Calculated properties

Crystal	Case	Method	Remark	Trap level E<sub>t</sub>(+2/0) above E<sub>V</sub> of monoclinic HfO<sub>2</sub> [eV]
vacant O site near the interface of (001)-oriented monoclinic HfO<sub>2</sub> on amorphous SiO<sub>2</sub>	0.2 Å into the monoclinic HfO2 from interface 1, at a site bonded to 2 Hf + 1 Si	DFT (r2SCAN)	one site in one model; the defect moves or rebonds away from this site; the same calculation in HSE06 missed its lab check	3.39